Calculated properties

| Crystal | Space group | Method | Separation of the Weyl points nearest the Fermi level by HSE06 [Å⁻¹] | Log10 of the conduction electrons per cm³ at 300 K by HSE06 |
|---|---|---|---|---|
| Sb2Te | #11 | HSE06 with spin-orbit coupling | 0.00 | 20.0 |
| LuBiAlTe3 | #164 | HSE06 with spin-orbit coupling | 0.00 | 17.2 |
| BiCuTeSe | #160 | HSE06 with spin-orbit coupling | 0.00 | 17.9 |